Computed values

formula & space group & system & functional & theoretical energy gap between occupied and unoccupied states [eV] \\
\hline
CdHg3Te4 & Pmm2 & Al substituting for Hg (site 1 of 4), 1 in 12 & r2SCAN meta-GGA & 0.000 \\
AuCa2N & Cmcm & - & r2SCAN meta-GGA & 0.000 \\